First-principles data

DD-RSH-CAM run on zinc-blende AlP (F-43m, No. 216), bromine at the phosphorus position (Br_P) (remark: this charge state isn't settled) finished: d_min(Br–Al), q = 0 = 2.61 angstrom, Br dopant offset from the lattice site at q = 0 = 0.03 angstrom